Computed values

Q: What does r2SCAN give for the (F_i + Mg_Si) complex in 4H-SiC (4H polytype, charge state -1, C1 symmetry, close to Cs) (remark: the structure changed as it relaxed; further local modes may be missing)?
A: The F–C bond length at the defect is 1.430 Å, the Mg–F bond length at the defect is 1.772 Å and the total spin magnetic moment is 0 μB.